DFT results

An O atom (bonded to 1 In and 2 Ga at 1.88 to 2.14 Å) in a-InGaZnO$_{4}$ (cooling rate 3 K/ps) (defect-free, quenched sample 5) was studied in HSE06 on r²SCAN geometries (remark: such values missed their lab check; a learned potential made the glass), where its ¹⁷O C_Q equals 3.62 MHz.